SiC (space group F-43m), Ta on Si's site at the C core of the 90° Shockley partial, Burgers vector 1/6⟨112⟩, line along ⟨110⟩, glide plane (111), core structure: glide set, with the double-period reconstruction, one defect per 12.3 Å of line
functional: r2SCAN meta-GGA
shortest interatomic distance to Ta at the core in charge state +1: 2.01 Å
Löwdin charge on Ta at the dislocation core in charge state +1: 1.31 e
distance r from the core center, most stable site, charge state +1: 3.6 Å
excess Voronoi volume, in the undecorated dislocation core, of the lowest-energy site for defect charge +1: 6.6 %

near-interface Ge dangling bond (back bonds: 2 Ge, 1 O) in HfO2 on Ge(001), 0.4 Å into the Ge from interface 2, the lower (001) face of Ge against HfO2, total charge 0, reaction: Ge-H + H′2 → Ge-H′ + HH′
functional: HISS
remark: one path at one site in one model; an end point may not be fully relaxed; not checked against measurements
final-state energy relative to the isolated neutral passivated site and gas-phase H2: 0.57 eV

Ta_Hf defect near the interface between amorphous HfO2 and the amorphous SiO2 beneath it, 0.1 Å from interface 2 in a-HfO2, coordinated by 7 O
functional: HISS
remark: one site in one model; a metastable level in HSE06; includes a wider rearrangement of the stack; not converged with the cell's size; the same calculation in HSE06 missed its lab check
E(-2/-3) − E_V, with E_V of amorphous HfO2: 5.22 eV

amorphous In-Ga-Zn oxide (In:Ga:Zn = 3:1:2), O atom (bonded to 4 In; 2.72 Å from the defect) at interstitial H (charge -1; as H on metal; nearest metals Zn at 1.7 Å, In at 1.8 Å, In at 2.8 Å, In at 2.8 Å and Ga at 3.4 Å)
functional: r2SCAN meta-GGA
remark: such values missed their lab check; a learned potential made the glass; usually not the lowest form at this charge
NQCC C_Q for ¹⁷O: 3.73 MHz
electric field gradient asymmetry parameter: 0.56

cleavage of the Si–N bond of the silicon nitride cluster model SiF3-NHSiF3 by HF in aqueous solution, 1 M etchant, 3 more waters treated explicitly, associative channel
functional: ωB97M-V/C-PCM//B3LYP-D4
remark: this method missed its lab check; the change with temperature is unreliable; ωB97M-V's Si-N barriers are far below those from measured etch rates
log10 of the per-bond transition state theory rate in s⁻¹ at 80 °C in 1 M etchant: 7.0

hydroxylated (-111) face of monoclinic-phase HfO2 with singly coordinated OH at 2.3 nm⁻² and bridging OH at 2.3 nm⁻², band of the Hf-N stretch of NH bonded to C and Hf (mixed with the skeletal bend at CH bonded to two C; bend of NH bonded to C and Hf; the higher in wavenumber of 2 such; one mode per cell) at the reacting site after the step OH* + aniline → NHPh* + H2O, simulation cell of 1.3 nm²
functional: rev-vdW-DF2
remark: such values missed their lab check in r2SCAN+rVV10; the product may have lower forms
harmonic frequency: 581 1/cm

bare GaP(110), etch step CHF3(g) → CHF2 (on 1 P) + F (on 1 Ga) (CHF3 breaking its C-F bond), 1.25 nm² cell
functional: rev-vdW-DF2//r2SCAN+rVV10
remark: not checked against measurements
intrinsic activation energy (relative to the adsorbed reactant): 1.21 eV
transition-state energy relative to the separated reactants: 0.98 eV
backward reaction barrier: 1.88 eV
overall barrier (largest rise from any state to a later one): 1.21 eV

Ba-Mo co-doped Pbcn HfO2 (3.12 cat.% Ba, 3.12 cat.% Mo), zero stress, one Hf30BaMoO64 special quasirandom structure (SQS)
functional: HSE06 on r2SCAN+rVV10 geometries
remark: not checked against measurements
calculated electronic band gap (counting any defect levels): 3.48 eV

atomic boron adsorbed on ruthenium (0001) with boron preadsorbed at 23.6 atoms/nm², A = 1.02 nm²
functional: r2SCAN+rVV10//rev-vdW-DF2
remark: the same calculation in rev-vdW-DF2 missed its lab check on clean surfaces; the surface itself rearranges; the layer has a lower arrangement that the search missed; the search may have missed a lower arrangement of the layer
formation energy ΔE_f with respect to gaseous BH3 and H2: -0.79 eV
weakening of adsorption relative to the clean surface (positive if weaker): 0.52 eV

single bismuth adatom at a close-packed step of V(110)
functional: transition-state theory on r2SCAN+rVV10 with PBEsol's prefactor
remark: this method missed its lab check on barriers; the search for paths was incomplete; the adatom is metastable, as it's lower once it enters or rearranges the surface
ledge-diffusion hop rate per path along the step bottom at 25 °C: 500000 s⁻¹
ledge-diffusion hop rate per path along the step bottom at 100 °C: 9.9e+06 s⁻¹
ledge-diffusion hop rate per path along the step bottom at 250 °C: 3e+08 s⁻¹
ledge-diffusion hop rate per path along the step bottom at 400 °C: 2e+09 s⁻¹

ZB gallium arsenide, Zn_i center, charge state +1, 1 unpaired electron, free-carrier scattering neglected, defect concentration 1 × 10²⁰ cm⁻³
functional: r2SCAN + T-matrix and Boltzmann transport
remark: this method missed its lab check on dopants that give free carriers; the defect's scattering is probably a little low; leaves out scattering by the defect's spin or reorientation
κ_L (300 K, massless defect, IFC perturbation only): 30.3 W m⁻¹ K⁻¹

thermal ALD of Mo on Mo(111) from Mo(PhEt)2, then O2, then H2, doses: 10 Pa for 2 s then 100 Pa for 10 s then 100 Pa for 10 s, with 5 s purges, PhEt: ethylbenzene
functional: a mean-field microkinetic model on rev-vdW-DF2 (worse than guessing on published processes)
remark: this model missed its lab check; the precursor already loosens a ligand as it lands; the model has no sink for the precursor's carbon, so any that stays limits growth; saturation is unsure, as dense layers rebuild the surface; self-limited growth
net Mo GPC at 400 °C: 12 atoms/nm²

second transition state in the aqueous cleavage of the Si-O bond of Si(CH3)(OH)2-OSiH3 (a low-k organosilicate cluster model) by HF2⁻, no further explicit waters, etchant at 1 mol/L, associative path; at this point: Si-O breaks
functional: ωB97M-V/SMD//B3LYP-D4
Wiberg bond order between the central Si and the leaving O: 0.22
IAO charge on the central Si atom: 1.85 e
partial charge on the leaving oxygen from intrinsic atomic orbital analysis: -1.00 e

reaction of F⁻ with Si(OH)3-Si(OH)3 in water breaking the Si-Si bond (cluster model of Si), 1 M etchant, 3 more waters treated explicitly, associative channel
functional: r2SCAN-D4/SMD//B3LYP-D4
remark: this method missed its lab check
free energy of activation ΔG_act (25 °C, max. rise from reactants or any prior minimum): 77.0 kJ mol⁻¹
log10 of the per-bond transition state theory rate in s⁻¹ at 25 °C in 1 M etchant: -0.7

α-alumina, Zr_Al–Ga_Al, q = -1
functional: r2SCAN meta-GGA
remark: such values missed their lab check
O 1s binding-energy shift from the defect-free crystal in the initial-state approximation (average of 3 atoms 1.9 Å from the defect center): -1.31 eV
O 1s binding-energy shift from the defect-free crystal in the initial-state approximation (average of 2 atoms 2.6 Å from the defect center): -0.33 eV
O 1s XPS binding energy shift from the pristine host (initial-state approximation, one atom 2.7 Å away from the defect center): -0.33 eV
O 1s binding-energy shift from the defect-free crystal in the initial-state approximation (average of 3 atoms 3.1 Å from the defect center): -0.67 eV

fluorite calcium fluoride, La_Ca center, total spin moment of 0 μB in the +1 charge state and 1 μB in the 0 charge state
functional: HISS
remark: such values missed their lab check
reorganization energy in charge state +1, from the optimized geometry of charge state 0: 1.67 eV
HR factor, q = +1, starting at the q = 0 geometry: 41
effective mode energy in charge state +1, one-dimensional +1/0 configuration coordinate: 36 meV
effective mode energy in charge state 0, one-dimensional +1/0 configuration coordinate: 36 meV
emission linewidth at 0 K for hole capture by the 0 charge state: 0.64 eV

amorphous Y2Si2O7, one N2 molecule, at one cell's lowest site, centred 2.39 Å from the nearest atom of the undisturbed glass, closest contact N to O 2.54 Å
functional: rev-vdW-DF2 on r2SCAN+rVV10 geometries
remark: not checked against measurements; a learned potential made the glass
binding energy of the dissolved species in the host (free gas as zero, negative if bound): 0.65 eV

hexagonal lanthanum oxide, Si_La–Ge_La, charge 0, C1 but nearly Cs symmetry, local vibrational mode: the 2nd highest of 4 found about its light atoms
functional: r2SCAN meta-GGA
remark: its lab check passed, but had no case like this
harmonic vibrational frequency: 821 1/cm
ω_harm (defect ²⁸Si → ³⁰Si): 808 1/cm

wurtzite AlN (space group P63mc), Zr on Al's site next to a vacancy of N, charge +1, spin 1/2, about Cs symmetry, nucleus: Al with 4 N at 1.88 to 1.96 Å, 4.75 Å from the atom with the most spin
functional: HSE06 hybrid DFT
remark: the isotropic part lacks core polarization
isotropic ²⁷Al HFCC: 7.29 MHz
²⁷Al anisotropic hyperfine constant b (A∥ = a + 2b): 0.95 MHz

HZO (HfZrO4) (space group Pc), W_Hf–C_O, polar orthorhombic phase, Hf and Zr in alternate (001) planes, charge +1, spin 1/2, on the O site with 2 Hf and 1 Zr at a mean 2.11 Å, about C1 symmetry, nucleus: W with 1 C at 1.85 Å and 6 O at 1.99 to 2.28 Å, part of the defect, 1.85 Å from the atom with the most spin
functional: DD-PBE0 on HSE06 geometries
remark: this charge is never the stable one
net spin within the atom's Voronoi cell: 0.190 electrons

hydrolysis of the Si–Br bond in Si(SiH3)3–Br (a cluster model of halogen-etched silicon) in aqueous solution, 4 additional explicit water molecules, pure water, associative mechanism
functional: LC-ωPBE-D3(BJ)/SMD//B3LYP-D4
remark: this method missed its lab check; no saddle was found, so a constrained structure stands in for it
Gibbs free energy of the first transition state (Si-O bond formation) relative to the separated reactants at 25 °C: 35.8 kJ mol⁻¹

C interstitial (C_i) near the interface, nitrided SiO2 on 4H-SiC polar faces, 1.2 Å into the amorphous SiO2 from interface 1, the Si face, (0001), of 4H-SiC against nitrided SiO2, bonded to 1 C + 1 H at charge +2, bonded to 1 C + 1 H + 2 Si at charge -2
functional: HSE06 hybrid DFT
remark: one site in one model; the defect moves or rebonds away from this site; this method missed its lab check
E(0/-2) − E_V, with E_V of amorphous SiO2: 5.67 eV
E_c − E(0/-2), amorphous SiO2: 1.80 eV

a-InGaZnO4 terminated by OH at an areal density of 6.9 nm⁻², band of the symmetric C-H stretch of CH3 bonded to Ga (one mode per cell) at the reacting site after the step O-GaMe2* + H2O → O-GaMe(OH)* + CH4 (earlier: GaMe3 binds at O-H and loses Me as CH4), simulation cell of 1.2 nm²
functional: rev-vdW-DF2
remark: not checked against measurements; one small patch, and a learned potential made the glass; the product may have lower forms
out-of-plane IR intensity per cell: 6.7 km/mol

amorphous gallium-zinc oxide (5:1 Ga:Zn), defect-free, melt-quenched sample 7
functional: LAK ΔSCF on r2SCAN geometries
remark: such values missed their lab check; a learned potential made the glass
avg. O 1s − Ga 2p BE separation shift (sample minus β-Ga2O3 crystal): -0.01 eV
change in the mean O 1s − Zn 2p binding energy difference relative to crystalline ZnO: -0.02 eV